Within r2SCAN, Zn incorporated on the Ga sublattice (site 1 of 6) in Ga6AlP3As4 (Imm2) (on 1 of 12 sublattice sites) is found to have a cell parameter a of 3.931 Å, a b of 3.920 Å, a c lattice constant of 39.30 Å, a mean distance between the dopant and its 4 nearest neighbours of 2.409 Å and a volumetric strain based on volume per atom of -0.180 %. Mo substituting for Ta in TaCoSi (F-43m) (1 in 8) was studied in r2SCAN, where its cell parameter a equals 5.581 Å, its mean distance between the dopant and its 4 nearest neighbours equals 2.378 Å and its volumetric strain based on volume per atom equals -0.574 %.